1. monoclinic HfO2 in P21/c, no. 14, interstitial F complexed with Hf-site Ti, charge -2, spin 1/2, about C1 symmetry, nucleus: Hf with 7 O at 2.02 to 2.27 Å, 3.34 Å from the atom with the most spin: r²SCAN on HSE06 geometries Voronoi spin population of the atom 0.002 electrons
2. 4H-SiC in P63mc, no. 186, Si-site Sc complexed with Si-site As, 4H polytype, charge +1, spin 1/2, on the hexagonal site of Si and the quasi-cubic site of Si, about Cs symmetry, nucleus: Si with 4 C at 1.86 to 1.88 Å, 1.86 Å from the atom with the most spin, mean of 2 alike: DD-PBE0 on HSE06 geometries Voronoi spin population of the atom 0.002 electrons